{"compound": "CsNaTe", "space_group": "No. 129", "system": "cesium on the sodium site (Cs_Na)", "method": "r²SCAN+rVV10 with HSE06 band edges", "(+1/0) donor level above the valence band [eV]": 0.18, "donor ionization energy (+1/0) [eV]": 2.72}
{"compound": "BiScO4", "space_group": "No. 65", "system": "native bismuth interstitial (Bi_i)", "method": "HSE06", "remark": "further charges may be stable", "(+5/+3) transition level above the valence band [eV]": 0.80, "(+5/+3) transition level below the conduction band [eV]": 0.94, "(+3/+2) triple donor level above the valence band [eV]": 1.64, "(+3/+2) triple donor level below the conduction band [eV]": 0.11, "(+2/+1) double donor level above the valence band [eV]": 1.70, "(+2/+1) double donor level below the conduction band [eV]": 0.05}
{"compound": "monoclinic GeP", "system": "germanium-site vacancy (V_Ge), Wyckoff 4i, at 0.25 0 0.71 in direct coordinates", "method": "r²SCAN+rVV10 with HSE06 band edges", "remark": "further charges may be stable", "(-1/-2) double acceptor level above the valence band [eV]": 0.72, "(-1/-2) double acceptor level below the conduction band [eV]": 0.39}
{"compound": "Sr2Ge3O8", "space_group": "C2/m", "system": "interstitial O", "method": "r²SCAN with HSE06 band edges", "(+2/+1) double donor level above the valence band [eV]": 0.52, "(+2/+1) double donor level below the conduction band [eV]": 4.15, "(+1/0) donor level above the valence band [eV]": 1.17, "donor ionization energy (+1/0) [eV]": 3.50, "(0/-2) transition level above the valence band [eV]": 3.15, "(0/-2) transition level below the conduction band [eV]": 1.52}
{"compound": "CdCN2", "space_group": "No. 166", "system": "cadmium-site indium (In_Cd)", "method": "HSE06", "(+1/-1) transition level above the valence band [eV]": 2.69, "(+1/-1) transition level below the conduction band [eV]": 0.94}
{"compound": "BiGa2S4", "space_group": "No. 126", "system": "sulfur-site nitrogen (N_S)", "method": "r²SCAN with HSE06 band edges", "(+1/0) donor level above the valence band [eV]": 0.63, "donor ionization energy (+1/0) [eV]": 2.67, "acceptor ionization energy (0/-1) [eV]": 0.79, "(0/-1) acceptor level below the conduction band [eV]": 2.51}
{"compound": "Be2GeSiAs4", "space_group": "I-4", "system": "Al on Ge's site", "method": "r²SCAN with HSE06 band edges", "acceptor ionization energy (0/-1) [eV]": 0.04, "(0/-1) acceptor level below the conduction band [eV]": 1.21}
{"compound": "HgCdO2", "space_group": "No. 12", "system": "oxygen-site vacancy (V_O)", "method": "HSE06", "remark": "further charges may be stable; The perfect crystal gains by a distortion that a defect or a carrier set off in another calculation, so it is probably unstable at 0 K, and these numbers are for the undistorted form", "(+1/0) donor level above the valence band [eV]": 0.74, "donor ionization energy (+1/0) [eV]": 1.25}
{"compound": "HfV2O7", "space_group": "No. 205", "system": "oxygen-site chlorine (Cl_O), 24d site (0.06, 0.7, 0.41)", "method": "HSE06", "remark": "further charges may be stable", "(+1/0) donor level above the valence band [eV]": 2.91, "donor ionization energy (+1/0) [eV]": 1.23}
{"compound": "bixbyite In2O3", "space_group": "Ia-3", "system": "C on O's site next to Ge on In's site", "method": "r2SCAN", "remark": "at or just beyond a band edge in HSE06", "(+3/0) transition level above the valence band [eV]": 1.83}
{"compound": "BaPtCl6", "space_group": "No. 15", "system": "native chlorine interstitial (Cl_i)", "method": "r²SCAN+rVV10 with HSE06 band edges", "(+1/0) donor level above the valence band [eV]": 1.77, "donor ionization energy (+1/0) [eV]": 1.33, "acceptor ionization energy (0/-1) [eV]": 2.14, "(0/-1) acceptor level below the conduction band [eV]": 0.96}
{"compound": "DyNbO4", "space_group": "No. 88", "system": "oxygen-site vacancy (V_O)", "method": "HSE06", "remark": "further charges may be stable; 4f levels left out", "(+2/+1) double donor level above the valence band [eV]": 3.27, "(+2/+1) double donor level below the conduction band [eV]": 2.19, "(+1/0) donor level above the valence band [eV]": 4.07, "donor ionization energy (+1/0) [eV]": 1.39}